Calculated properties

[PBEsol] Ta4V2C3 (space group P3m1): stiffness matrix element C33 = 489.5 GPa, stiffness matrix element C44 = 112.2 GPa, Hill-averaged Poisson ratio = 0.272, polycrystalline longitudinal elastic wave velocity v_l = 5.913 km s⁻¹, isotropic aggregate V_S = 3.309 km s⁻¹, Debye temperature from elastic constants = 470.4 K
[r2SCAN] platinum ditelluride (space group P-3m1): stiffness matrix element C33 = 23.58 GPa, stiffness matrix element C44 = 20.86 GPa, Hill-averaged Poisson ratio = 0.232, polycrystalline longitudinal elastic wave velocity v_l = 2.815 km s⁻¹, isotropic aggregate V_S = 1.663 km s⁻¹, Debye temperature from elastic constants = 185.3 K
[rVV10] ZrTi2SSe5 (space group P3m1): stiffness matrix element C33 = 44.77 GPa, stiffness matrix element C44 = 12.39 GPa, Hill-averaged Poisson ratio = 0.242
[PBEsol] Ga3AlN3P (space group P3m1): stiffness matrix element C33 = 297.9 GPa, stiffness matrix element C44 = 66.20 GPa, Hill-averaged Poisson ratio = 0.271, empirical Vickers hardness estimate = 11.95 GPa, polycrystalline longitudinal elastic wave velocity v_l = 7.148 km s⁻¹, isotropic aggregate V_S = 4.008 km s⁻¹